PBEsol gives Li2PBiO6 (space group R3) (remark: doubtful) a harmonic mean of the directional hole effective masses of 3.283 m_e.

PBEsol predicts that CsNbWO6 (space group Imma) has a harmonic mean of the directional hole effective masses of 1.556 m_e.